compound	space group	functional	result
lithium ruthenate	C2/m	r²SCAN	volume 8.7 Å³/atom
K$_3$Na$_2$IrO$_6$	C2/m	HSE	sizes of the largest moments within atomic spheres (Ir) 0.81 μB; sizes of the largest moments within atomic spheres (O) 0.27 μB
SrLaAg$_2$	P4/mmm	r²SCAN	energy of formation -0.26 eV/atom
YVS$_3$	Pnma	r²SCAN	elastic constant (C11) 180 GPa; elastic constant (C12) 63.1 GPa; elastic constant (C13) 68.5 GPa; elastic constant (C22) 143 GPa; elastic constant (C23) 54.6 GPa; elastic constant (C33) 126 GPa